{"compound": "monoclinic HfO2(010) film contacted on both sides by Pt(111)", "system": "Pt atom (bonded to 1 H at 1.76 Å and 9 Pt at 2.73 to 2.86 Å; bonded to the added H; 2.0 Å into the electrode from the electrode's outer plane) at interstitial H (3.8 Å into the electrode from the electrode's outer plane) in a stack", "method": "LAK ΔSCF on r2SCAN geometries", "remark": "atoms' shifts narrowly missed their lab check; one small model of the interface; a lower structure may be missing", "core-level Pt 4f binding-energy shift (relative to the mean line inside the electrode without the defect) [eV]": 0.04}